DFT results

## spinel VMg₂O₄, Al_{Mg} defect, 1-in-8 replacement
r2SCAN results
density of states within about 0.4 eV of the Fermi energy: 0.247 states/eV per atom
spin polarisation near the Fermi level: 100 %
total spin magnetic moment of the cell: 5 μB
maximum local spin moment: 1.189 μB

## Ga₅IrZr [P4/mmm], Li_{Ga} defect (12-fold site), 1-in-20 replacement
BEEF-vdW results
density of states within about 0.4 eV of the Fermi energy: 0.375 states/eV per atom

## RhCr₂N [P-6m2], neutral Cr_{Rh} defect, 36-atom simulation cell
r2SCAN+rVV10 results
density of states within about 0.4 eV of the Fermi energy: 0.835 states/eV per atom

## B2 RuTi, Pb_{Ru} defect, 6.25% Pb substitution
HSE06 results
density of states within about 0.4 eV of the Fermi energy: 0.226 states/eV per atom

## NbHf₂CN₂ [I4mm], Zr_{Hf} defect (next to 4 C and 2 N), 1-in-10 replacement
r2SCAN results
density of states within about 0.4 eV of the Fermi energy: 0.300 states/eV per atom

## Sn₂AuCuU₂ [P-6m2], Ga_{Sn} defect (next to 2 Au, 3 Cu and 6 U), 16.7% Ga substitution
PBEsol results
density of states within about 0.4 eV of the Fermi energy: 1.469 states/eV per atom
spin polarisation near the Fermi level: 37.28 %
total spin magnetic moment of the cell: 14.98 μB
maximum local spin moment: 1.815 μB

## purple plague (AuAl2) [Fm-3m], W substituting for Al, 1 in 16
r2SCAN results
density of states within about 0.4 eV of the Fermi energy: 0.255 states/eV per atom

## Zn₃Zr₂ [P4/mbm], neutral Vac_{Zn} defect (4-fold site), 30-atom simulation cell
vdW-DF2 results
density of states within about 0.4 eV of the Fermi energy: 0.611 states/eV per atom

## MoHfN [P4/nmm], Zr_{Hf} defect, 25% Zr substitution
r2SCAN results
density of states within about 0.4 eV of the Fermi energy: 0.377 states/eV per atom

## TaW5 [C2/m], neutral W vacancy (site 3 of 3), 36-atom cell
PBEsol results
density of states within about 0.4 eV of the Fermi energy: 0.516 states/eV per atom

## NiSiP₂ [P-4m2], neutral P_{Ni} defect, 32-atom simulation cell
r2SCAN+rVV10 results
density of states within about 0.4 eV of the Fermi energy: 0.323 states/eV per atom

## Pt₅S₅Se₄Te [P3m1], neutral Oᵢ defect, 45-atom simulation cell
rVV10 results
density of states within about 0.4 eV of the Fermi energy: 0.273 states/eV per atom